First-principles data

Crystal; Case; Theory; Remark; O 1s XPS binding energy referred to the vacuum level of the surface before adsorption and calibrated to a single measured peak [eV]; O 1s chemical shift referenced to the substrate's own O 1s line [eV]
α-cristobalite SiO2(101) with 4.9 single silanols per nm²; "surface O atom (bonded to Si, and to In of the adsorbate; 0.1 Å above the adsorbate-free surface's top heavy atom; one of 2 alike) beside reacted In(NMe2)3 (turned into C6H20InN3 (with H2 from the slab, on O)), coverage 0.61 per nm²"; PBEsol ΔSCF on r²SCAN+rVV10 geometries; "its lab check passed, but had no case like this; other products may be lower"; 536.08; -1.87